First-principles data

Compound  Space group  Method  Density [g/cm³]  Mean distance to the nearest neighbour [Å]  Lattice constant a [Å]  Lattice constant b [Å]  Lattice constant c [Å]  Mean distance from Cs to its 15 nearest neighbours [Å]
Ag1 Bi1 Cs2  Cmcm, no. 63  DFT-PBE  5.242  3.388  11.94  8.647  7.152  4.322